## bare RuAl(110), surface Ru atom (bonded to 6 Al and 4 Ru, and to C of the adsorbate; level with the adsorbate-free surface's top heavy atom) beside reacted hexafluorobutadiene (split into 3 × F (on Al and Ru) and C4F3 (on Al and Ru)), coverage 1.00 per nm²
RPBE ΔSCF on r²SCAN+rVV10 geometries results
remark: its lab check passed, but had no case like this; other products may be lower
core-level Ru 3d5/2 binding-energy shift (relative to the substrate's own line): 0.50 eV